Computed values

InGa2Sn [P4/nmm, #129] was studied in TM (remark: doubtful), where its density of states within about 0.2 eV of the Fermi level equals 0.520 states/eV per atom.

Ba2SrRuO5 [Immm, #71] was studied in HSE06, where its largest spin moment on one atom equals 0.271 μB.

Within r2SCAN, a neutral S vacancy (site 2 of 3) in SrYBS4 [P21/m] (28-atom cell) is found to have a mean outward shift of the defect site's first shell of neighbours of -0.095 Å and a largest shift of a host atom of 0.246 Å.

Within SevenNet-l3i5 (machine-learned potential), La2Cu2Ga [P4/mbm, #127] is found to have a volume of 23.0 Å³/atom.

The point defect Pb_Al (next to 6 Al and 8 Fe) in Fe2NiAl3 [P4/mmm, #123] (1 out of 12) was studied in r2SCAN (remark: doubtful), where its net spin moment of the cell equals 2.665 μB.

Within WC, a Ti8Si(100) slab [I4/mmm, #139] (17.2 Å thin film) is found to have a work function of 2.87 eV.

an ordered Zr0.8Ti0.2In(110) slab [P4/mmm, #123] (6.5 Å thin film) was studied in PBEsol, where its surface energy equals 1.43 J/m2.

Within HISS, a tantalum diboride(100) slab [I41/amd, #141] (7.9 Å thin film) is found to have a density of states within about 0.2 eV of the Fermi level of 0.192 states/eV per atom.